DFT results

Formula	Symmetry	System	Functional	Remark	Result	measured
MgCuGa	I4mm	on the lattice of MgPdGa	HSE06 hybrid DFT	-	density of states within about 0.2 eV of the Fermi level 0.274 states/eV per atom; mean Fermi velocity 10.59 10⁵ m/s	-
Si₂CSn	Fmm2	-	BEEF-vdW	-	lowest optical phonon at the zone centre (negative if imaginary) 135.8 cm⁻¹	-
PbZnSSe	P3m1	-	optB86b-vdW	-	calculated smallest direct gap 1.298 eV	-
InGa₄As₄Sb	Cm	-	PET-OMAD-S (machine-learned potential)	-	volume 24.9 Å³ per atom	-
V4MoAl	P4/mmm	at 2 GPa	HISS	-	lowest optical phonon at the zone centre (negative if imaginary) 62.05 cm⁻¹	-
L12 Ni3Sn	Pm-3m	+1.5% biaxial strain in the (001) plane	r2SCAN meta-GGA	without LO-TO splitting	highest zone-center phonon frequency 258 cm⁻¹	-
Ti₄S₃O₃	C2	-	PET-OMat-S (machine-learned potential)	-	volume 14.6 Å³ per atom	-
Ta₃Nb₃Pt₂	R32	-	LDA (VWN)	doubtful: the average over energy may be far from the value at the Fermi level itself, and can even change the other way	density of states within about 0.2 eV of the Fermi level 1.193 states/eV per atom	-
LiClF₂	R3̄m	-	r2SCAN meta-GGA	-	mean electron effective mass 0.95 electron masses	-
BiSeBr	P6₃mc	+1.5% (0001) biaxial strain	HSE06+D3	-	volume 32.9 Å³ per atom	-
Sc4HfCd	P4/mmm	-	DFT (PBEsol)	without LO-TO splitting	highest zone-center phonon frequency 195 cm⁻¹	-
InP	Cmc2₁	-	DFT (PBEsol)	-	shear modulus (Hill average) 31.81 GPa; Young's modulus (Hill average) 82.36 GPa; Poisson's ratio (Hill average) 0.295; longitudinal speed of sound in a polycrystal 4.780 km/s; transverse speed of sound in a polycrystal 2.579 km/s; elastic Debye temperature 291.9 K	InP (F-43m): shear modulus = 34 GPa, Young's modulus = 86 GPa, Poisson's ratio = 0.36, longitudinal speed of sound = 5.13 km/s; InP (zincblende, F-43m): transverse speed of sound = 3.103 km/s (300 K, one of two shear modes), Debye temperature = 321 K (300 K)
FeSb₂	I4/mcm	-	HSE06 hybrid DFT	-	formation energy 0.13 eV per atom	FeSb2 (Pnnm): formation enthalpy = -15.1 kJ/mol, or -0.0522 eV/atom (298 K)
PbMgSeTe	R3m	-	DFT (PBEsol)	-	elastic Debye temperature 218.5 K	-
Ca₂SnBi	P4/mmm	-	DFT (PBEsol)	-	density of states within about 0.4 eV of the Fermi level 0.447 states/eV per atom	-
ZrTa₂Rh₉	P3̄m1	uniaxial strain ∥ [112̄0]: -1%	r2SCAN meta-GGA	without LO-TO splitting	highest zone-center phonon frequency 257 cm⁻¹	-
Al₈Cu₃Ir	P422	-	DFT (PBEsol)	doubtful: the cell and its end members may not have kept one structure	energy of mixing from Al2Cu and Al2Ir in the I4/mcm structure -4.032 meV/atom	-
Sc₂AuIn	P4/mmm	-	PET-MAD-S 1.6 (machine-learned potential)	-	formation energy -0.68 eV per atom	-
AuRhCu2	P4/mmm	-	vdW-DF-cx	-	volume 13.4 Å³ per atom	-
Zn₄S₂SeTe	P4̄m2	-	DD-r2SCANH+SOC	-	calculated smallest direct gap 2.320 eV	-
Pt₆SnPb₅	R32	-	r2SCAN+SOC	-	density of states within about 0.4 eV of the Fermi level 0.432 states/eV per atom; energy of mixing from PtSn and PtPb in the P63/mmc structure -1.403 meV/atom	-
Mg₃ZnO₄	Pm3̄m	uniaxial strain ∥ [111]: -1.5%	r2SCAN meta-GGA	-	lattice constant a 4.206 Å; density 4.517 g/cm³; mean distance to the nearest neighbour 2.103 Å; shortest distance from Zn to its first shell of neighbours 2.103 Å; longest distance from Zn to its first shell of neighbours 2.103 Å; mean transverse strain 0.292 %	-
TaNb₃AsBi₃	Pmm2	uniaxial strain ∥ [010]: +1.2%	HISS	-	volume 21.1 Å³ per atom	-
Mn₃Ag₃O₄	R3̄m	-	PBEsol+SOC	not the ground state	calculated band gap 0.00 eV	-
Au₂Cu	I4/mcm	-	MS-PBEl	doubtful: it includes the strain energy of another functional's geometry	formation energy 0.04 eV per atom	-
CsRb₂YI₆	R3	-	HSE06 hybrid DFT	doubtful: it includes the strain energy of another functional's geometry	formation energy -1.73 eV per atom	-
YRhBC	P4/nmm	-	PET-OMat-S (machine-learned potential)	-	formation energy -0.55 eV per atom	-
WMoRu3Ir3	Amm2	-	HISS	-	density of states within about 0.2 eV of the Fermi level 0.287 states/eV per atom	-
Sn₅Te	C2/m	-	BLYP	doubtful: it includes the strain energy of another functional's geometry	formation energy 0.30 eV per atom	-
RuIr₄	R3̄m	-	OFR2	-	volume 14.0 Å³ per atom	-
Al₃PAsSb	C222	uniaxial strain ∥ [010]: -3%, transverse dimensions constant	GW (G₀W₀@r2SCAN)	-	calculated band gap 1.61 eV	-
Hf2GeN4	I-42d	+1.2% uniaxial strain along [001]	PET-OMAD-S+D3(BJ) (machine-learned potential)	-	volume 12.3 Å³ per atom	-